Computed values

At the PBEsol level, a neutral N vacancy in Hf4TiCN4 (space group I4/m) (30-atom cell) shows a density of states within about 0.4 eV of the Fermi energy of 0.335 states/eV per atom.
At the OFR2 level, Ag_{Ti} in ordered Hf0.6Ti0.4C (space group C2/m) (sublattice concentration 1/6) shows a density of states within about 0.4 eV of the Fermi energy of 0.247 states/eV per atom.
According to r²SCAN, Cd_{Mg} in In1 Mg1 Y1 (space group P31m) (sublattice concentration 1/9) has a density of states within about 0.4 eV of the Fermi energy of 0.267 states/eV per atom.
According to HSE06, Ag_{Ti} in FeB-type titanium monosilicide (sublattice concentration 1/16) has a density of states within about 0.4 eV of the Fermi energy of 0.311 states/eV per atom.
At the PBEsol level, Ag_{Rh} (next to 12 Rh) in Rh5 Ru7 (space group P-6m2) (20% Ag doping) shows a density of states within about 0.4 eV of the Fermi energy of 0.962 states/eV per atom.
At the mBEEF level, Al (space group P4132) shows a density of states within about 0.4 eV of the Fermi energy of 0.378 states/eV per atom.
According to r²SCAN, V_{Se}⁰ (5-fold site) in Co9 Se8 (space group I4/mmm) (34-atom supercell) has a density of states within about 0.4 eV of the Fermi energy of 0.507 states/eV per atom, a spin polarisation in the vicinity of the Fermi level of -1.87 %, a total spin moment per cell of 11.31 μ_B and a highest spin magnetic moment among all atomic sites of 1.505 μ_B.
According to mBEEF, CaPtSi (space group P213) has a density of states within about 0.4 eV of the Fermi energy of 0.282 states/eV per atom.